Calculated properties

formula & space group & case & method & remark & result \\
\hline
vasilite (Pd16S7) & - & r2SCAN structure & HSE06 + Boltzmann transport with a constant mean free path & the same calculation in r2SCAN missed its lab check & ordinary Hall effect (OHE) coefficient at 295 K (weak field, negative for electrons) 2.65 ×10⁻¹⁰ m³/C \\
Mo2Hf & No. 227 & - & r2SCAN + Boltzmann transport with electron-phonon scattering & this method missed its lab check on Hall coefficients for a constant mean free path & ordinary Hall effect (OHE) coefficient at 295 K (weak field, negative for electrons) 1.36 ×10⁻¹⁰ m³/C; Hall mobility limited by electron-phonon scattering at T = 295 K 11 cm2/V·s \\
1T-nickel ditelluride & No. 164 & r2SCAN structure & HSE06 + Boltzmann transport with a constant relaxation time & the same calculation in r2SCAN missed its lab check on Hall coefficients for a constant mean free path; without dispersion, so weakly bound layers or chains may lie too far apart; a component's sign depends on the scattering that is assumed & ordinary R_H (B ∥ a, B → 0, 295 K) -1.72 ×10⁻¹⁰ m³/C; normal Hall coefficient at 295 K in a weak magnetic field parallel to c (negative for n-type conduction) -3.08 ×10⁻¹⁰ m³/C; 295 K ordinary Hall coeff. (low field, avg. over directions, − for electrons, + for holes) -2.17 ×10⁻¹⁰ m³/C \\
BiPd3 & No. 51 & r2SCAN structure, axes c < b < a & LAK + Boltzmann transport with a constant mean free path & the same calculation in r2SCAN missed its lab check; a component's sign depends on the scattering that is assumed & ordinary R_H (B ∥ a, B → 0, 295 K) -0.574 ×10⁻¹⁰ m³/C; ordinary Hall coefficient R_0 at 295 K in a weak field parallel to b (negative for electron-like carriers) -3.44 ×10⁻¹⁰ m³/C; normal Hall coefficient at 295 K in a weak magnetic field parallel to c (negative for n-type conduction) -0.687 ×10⁻¹⁰ m³/C; 295 K ordinary Hall coeff. (low field, avg. over directions, − for electrons, + for holes) -1.57 ×10⁻¹⁰ m³/C \\
YB12 (yttrium dodecaboride) & No. 225 & r2SCAN structure & LAK + Boltzmann transport with a constant mean free path & the same calculation in r2SCAN missed its lab check & ordinary Hall effect (OHE) coefficient at 295 K (weak field, negative for electrons) -4.74 ×10⁻¹⁰ m³/C \\
Pd3Ca2Sb4 & No. 139 & r2SCAN structure & PBEsol + Boltzmann transport with a constant mean free path & the same calculation in r2SCAN missed its lab check; a component's sign depends on the scattering that is assumed; may not be converged; so anisotropic that a polycrystal's value can lie far from the mean & ordinary R_H (B ∥ a, B → 0, 295 K) 2.45 ×10⁻¹⁰ m³/C; normal Hall coefficient at 295 K in a weak magnetic field parallel to c (negative for n-type conduction) 1.46 ×10⁻¹⁰ m³/C; 295 K ordinary Hall coeff. (low field, avg. over directions, − for electrons, + for holes) 2.12 ×10⁻¹⁰ m³/C \\
Sr4In2N & I41/amd & r2SCAN structure & PBEsol + Boltzmann transport with a constant mean free path & the same calculation in r2SCAN missed its lab check; so anisotropic that a polycrystal's value can lie far from the mean & ordinary R_H (B ∥ a, B → 0, 295 K) 21.5 ×10⁻¹⁰ m³/C; normal Hall coefficient at 295 K in a weak magnetic field parallel to c (negative for n-type conduction) 7.83 ×10⁻¹⁰ m³/C; 295 K ordinary Hall coeff. (low field, avg. over directions, − for electrons, + for holes) 17.0 ×10⁻¹⁰ m³/C \\
Pd4S (tetrapalladium sulfide) & No. 114 & r2SCAN structure & PBEsol + Boltzmann transport with a constant relaxation time & the same calculation in r2SCAN missed its lab check on Hall coefficients for a constant mean free path; the mean Hall coefficient's sign depends on the scattering that is assumed & ordinary R_H (B ∥ a, B → 0, 295 K) 2.14 ×10⁻¹⁰ m³/C; normal Hall coefficient at 295 K in a weak magnetic field parallel to c (negative for n-type conduction) -4.74 ×10⁻¹⁰ m³/C; 295 K ordinary Hall coeff. (low field, avg. over directions, − for electrons, + for holes) -0.150 ×10⁻¹⁰ m³/C \\
RuTaTe4 & No. 31 & r2SCAN structure, axes a < b < c & HSE06 + Boltzmann transport with a constant relaxation time & the same calculation in r2SCAN missed its lab check on Hall coefficients for a constant mean free path; without dispersion, so weakly bound layers or chains may lie too far apart; a component's sign depends on the scattering that is assumed; so anisotropic that a polycrystal's value can lie far from the mean & ordinary R_H (B ∥ a, B → 0, 295 K) 86.6 ×10⁻¹⁰ m³/C; ordinary Hall coefficient R_0 at 295 K in a weak field parallel to b (negative for electron-like carriers) 7.25 ×10⁻¹⁰ m³/C; normal Hall coefficient at 295 K in a weak magnetic field parallel to c (negative for n-type conduction) -8.75 ×10⁻¹⁰ m³/C; 295 K ordinary Hall coeff. (low field, avg. over directions, − for electrons, + for holes) 28.4 ×10⁻¹⁰ m³/C \\
delta-zirconium dihydride & No. 225 & r2SCAN structure & HSE06 + Boltzmann transport with a constant mean free path & the same calculation in r2SCAN missed its lab check; the lattice has imaginary phonons at 295 K in one or more functionals & ordinary Hall effect (OHE) coefficient at 295 K (weak field, negative for electrons) -2.15 ×10⁻¹⁰ m³/C \\
PbCuLa & No. 194 & r2SCAN structure & LAK + Boltzmann transport with a constant relaxation time & the same calculation in r2SCAN missed its lab check on Hall coefficients for a constant mean free path; the mean Hall coefficient's sign depends on the scattering that is assumed; so anisotropic that a polycrystal's value can lie far from the mean & ordinary R_H (B ∥ a, B → 0, 295 K) 25.4 ×10⁻¹⁰ m³/C; normal Hall coefficient at 295 K in a weak magnetic field parallel to c (negative for n-type conduction) 33.1 ×10⁻¹⁰ m³/C; 295 K ordinary Hall coeff. (low field, avg. over directions, − for electrons, + for holes) 28.0 ×10⁻¹⁰ m³/C \\
La3Pd4Ge4 & Immm & r2SCAN structure, axes a < b < c & HSE06 + Boltzmann transport with a constant relaxation time & the same calculation in r2SCAN missed its lab check on Hall coefficients for a constant mean free path; so anisotropic that a polycrystal's value can lie far from the mean & ordinary R_H (B ∥ a, B → 0, 295 K) 3.64 ×10⁻¹⁰ m³/C; ordinary Hall coefficient R_0 at 295 K in a weak field parallel to b (negative for electron-like carriers) 4.16 ×10⁻¹⁰ m³/C; normal Hall coefficient at 295 K in a weak magnetic field parallel to c (negative for n-type conduction) -1.01 ×10⁻¹⁰ m³/C; 295 K ordinary Hall coeff. (low field, avg. over directions, − for electrons, + for holes) 2.27 ×10⁻¹⁰ m³/C \\
OsLaSi3 & No. 107 & r2SCAN structure & PBEsol + Boltzmann transport with a constant mean free path & the same calculation in r2SCAN missed its lab check & ordinary R_H (B ∥ a, B → 0, 295 K) 1.17 ×10⁻¹⁰ m³/C; normal Hall coefficient at 295 K in a weak magnetic field parallel to c (negative for n-type conduction) 1.51 ×10⁻¹⁰ m³/C; 295 K ordinary Hall coeff. (low field, avg. over directions, − for electrons, + for holes) 1.28 ×10⁻¹⁰ m³/C \\
Ru3Al2B2 & Cmmm & r2SCAN structure, axes c < a < b & PBEsol + Boltzmann transport with a constant mean free path & the same calculation in r2SCAN missed its lab check & ordinary R_H (B ∥ a, B → 0, 295 K) 0.572 ×10⁻¹⁰ m³/C; ordinary Hall coefficient R_0 at 295 K in a weak field parallel to b (negative for electron-like carriers) 0.812 ×10⁻¹⁰ m³/C; normal Hall coefficient at 295 K in a weak magnetic field parallel to c (negative for n-type conduction) 0.724 ×10⁻¹⁰ m³/C; 295 K ordinary Hall coeff. (low field, avg. over directions, − for electrons, + for holes) 0.703 ×10⁻¹⁰ m³/C \\
Rh8Sr3B6 & No. 69 & r2SCAN structure, axes a < b < c & r2SCAN + SOC + Boltzmann transport with a constant mean free path & the same calculation in r2SCAN missed its lab check & ordinary R_H (B ∥ a, B → 0, 295 K) 6.36 ×10⁻¹⁰ m³/C; ordinary Hall coefficient R_0 at 295 K in a weak field parallel to b (negative for electron-like carriers) 2.29 ×10⁻¹⁰ m³/C; normal Hall coefficient at 295 K in a weak magnetic field parallel to c (negative for n-type conduction) 4.18 ×10⁻¹⁰ m³/C; 295 K ordinary Hall coeff. (low field, avg. over directions, − for electrons, + for holes) 4.28 ×10⁻¹⁰ m³/C \\
V2B3 & No. 63 & r2SCAN structure, axes c < a < b & PBEsol + Boltzmann transport with a constant relaxation time & the same calculation in r2SCAN missed its lab check on Hall coefficients for a constant mean free path; the mean Hall coefficient's sign depends on the scattering that is assumed & ordinary R_H (B ∥ a, B → 0, 295 K) -0.802 ×10⁻¹⁰ m³/C; ordinary Hall coefficient R_0 at 295 K in a weak field parallel to b (negative for electron-like carriers) -0.043 ×10⁻¹⁰ m³/C; normal Hall coefficient at 295 K in a weak magnetic field parallel to c (negative for n-type conduction) -1.11 ×10⁻¹⁰ m³/C; 295 K ordinary Hall coeff. (low field, avg. over directions, − for electrons, + for holes) -0.651 ×10⁻¹⁰ m³/C \\